Crystal	Case	Method	Remark	Result
gas-phase reaction InF3(CO) → InF3 + CO	-	a collision-limit estimate on PBE0-D3(BJ)	not checked against measurements	maximum possible log10 k∞ at 200 °C, k∞ in s⁻¹ 11.4; maximum possible log10 k∞ at 300 °C, k∞ in s⁻¹ 12.2; maximum possible log10 k∞ at 400 °C, k∞ in s⁻¹ 12.8
the gas-phase reaction Ta(NEt)Et3 → Ta(NEt)Et2 + Et	-	a collision-limit estimate on ωB97M-V//PBE0-D3(BJ)	not checked against measurements	maximum possible log10 k∞ at 200 °C, k∞ in s⁻¹ -14.9; maximum possible log10 k∞ at 300 °C, k∞ in s⁻¹ -8.9; maximum possible log10 k∞ at 400 °C, k∞ in s⁻¹ -4.7
gas-phase reaction [AlMe2(NMe2)]2 → 2 AlMe2(NMe2)	-	a collision-limit estimate on ωB97M(2)//PBE0-D3(BJ)	not checked against measurements	maximum possible log10 k∞ at 200 °C, k∞ in s⁻¹ -4.2; maximum possible log10 k∞ at 300 °C, k∞ in s⁻¹ 0.0; maximum possible log10 k∞ at 400 °C, k∞ in s⁻¹ 2.9
gas-phase reaction [InFCl2]2 → 2 InFCl2	-	a collision-limit estimate on ωB97M(2)//PBE0-D3(BJ)	not checked against measurements	maximum possible log10 k∞ at 200 °C, k∞ in s⁻¹ -2.2; maximum possible log10 k∞ at 300 °C, k∞ in s⁻¹ 1.6; maximum possible log10 k∞ at 400 °C, k∞ in s⁻¹ 4.3
the gas-phase reaction Pt(CO)3(py) → Pt(CO)2(py) + CO	py: pyridine	a collision-limit estimate on CCSD(T)//PBE0-D3(BJ)	not checked against measurements	maximum possible log10 k∞ at 200 °C, k∞ in s⁻¹ 12.1
the gas-phase reaction ReBr → Re + Br	-	a collision-limit estimate on CCSD(T)//PBE0-D3(BJ)	not checked against measurements; a ground state's spin is unsure	maximum possible log10 k∞ at 200 °C, k∞ in s⁻¹ -11.0; maximum possible log10 k∞ at 300 °C, k∞ in s⁻¹ -6.6; maximum possible log10 k∞ at 400 °C, k∞ in s⁻¹ -3.5
gas-phase reaction AsMe2(NHMe) → AsMe2 + NHMe	-	a collision-limit estimate on CCSD(T)//PBE0-D3(BJ)	not checked against measurements	maximum possible log10 k∞ at 200 °C, k∞ in s⁻¹ -9.9; maximum possible log10 k∞ at 300 °C, k∞ in s⁻¹ -4.9; maximum possible log10 k∞ at 400 °C, k∞ in s⁻¹ -1.4
gas-phase reaction GeF4(OH2) → GeF4 + H2O	-	a collision-limit estimate on ωB97M-V//PBE0-D3(BJ)	not checked against measurements	maximum possible log10 k∞ at 200 °C, k∞ in s⁻¹ 12.7
the gas-phase reaction TeMeCl → TeCl + Me	-	a collision-limit estimate on ωB97M(2)//PBE0-D3(BJ)	not checked against measurements; spin-orbit coupling is treated only roughly	maximum possible log10 k∞ at 200 °C, k∞ in s⁻¹ -7.9; maximum possible log10 k∞ at 300 °C, k∞ in s⁻¹ -3.6; maximum possible log10 k∞ at 400 °C, k∞ in s⁻¹ -0.5
gas-phase reaction [GaMe2(OMe)]2 → 2 GaMe2(OMe)	-	a collision-limit estimate on CCSD(T)//PBE0-D3(BJ)	not checked against measurements	maximum possible log10 k∞ at 200 °C, k∞ in s⁻¹ -1.2; maximum possible log10 k∞ at 300 °C, k∞ in s⁻¹ 2.4; maximum possible log10 k∞ at 400 °C, k∞ in s⁻¹ 4.9
gas-phase reaction ZrCl3(NMe2) → ZrCl3 + NMe2	-	a collision-limit estimate on r2SCAN-D4//PBE0-D3(BJ)	not checked against measurements	maximum possible log10 k∞ at 200 °C, k∞ in s⁻¹ -20.6; maximum possible log10 k∞ at 300 °C, k∞ in s⁻¹ -13.7; maximum possible log10 k∞ at 400 °C, k∞ in s⁻¹ -8.9
gas-phase reaction AlCl2(OiPr) → AlCl(OiPr) + Cl	-	a collision-limit estimate on ωB97M(2)//PBE0-D3(BJ)	not checked against measurements	maximum possible log10 k∞ at 200 °C, k∞ in s⁻¹ -36.6; maximum possible log10 k∞ at 300 °C, k∞ in s⁻¹ -27.2; maximum possible log10 k∞ at 400 °C, k∞ in s⁻¹ -20.7
the gas-phase reaction [BeI2]2 → 2 BeI2	-	a collision-limit estimate on PBE0-D3(BJ)	not checked against measurements	maximum possible log10 k∞ at 200 °C, k∞ in s⁻¹ 5.5; maximum possible log10 k∞ at 300 °C, k∞ in s⁻¹ 7.6; maximum possible log10 k∞ at 400 °C, k∞ in s⁻¹ 9.1
gas-phase reaction Mg(acac)2 → Mg(acac) + acac	acac: acetylacetonato	a collision-limit estimate on ωB97M-V//PBE0-D3(BJ)	not checked against measurements	maximum possible log10 k∞ at 200 °C, k∞ in s⁻¹ -37.6; maximum possible log10 k∞ at 300 °C, k∞ in s⁻¹ -27.3; maximum possible log10 k∞ at 400 °C, k∞ in s⁻¹ -20.1
gas-phase reaction WO2(OMe)2 → WO2(OMe) + OMe	-	a collision-limit estimate on PBE0-D3(BJ)	not checked against measurements	maximum possible log10 k∞ at 200 °C, k∞ in s⁻¹ -27.9; maximum possible log10 k∞ at 300 °C, k∞ in s⁻¹ -19.7; maximum possible log10 k∞ at 400 °C, k∞ in s⁻¹ -13.9
gas-phase reaction Co(CO)2(NO)(SMe2) → Co(CO)2(NO) + Me2S	-	a collision-limit estimate on ωB97M(2)//PBE0-D3(BJ)	not checked against measurements	maximum possible log10 k∞ at 200 °C, k∞ in s⁻¹ -0.6; maximum possible log10 k∞ at 300 °C, k∞ in s⁻¹ 2.8; maximum possible log10 k∞ at 400 °C, k∞ in s⁻¹ 5.1